DFT-r2SCAN run on substitutional Ni on the Sc site at the Al3Sc(111)/Ti(0001) coincidence interface, Γ = 1/0.87 atoms/nm², 1:4 interface supercell, twisted by 0°, Ti lattice strained -1.6% and -1.6% (remark: not checked against measurements; an idealized interface, with no sites tried inside the Ti; the conductor would break within itself first) finished: ΔE_seg (substitutional in bulk Al3Sc → Ti fracture surface, negative means binding) = 0.86 eV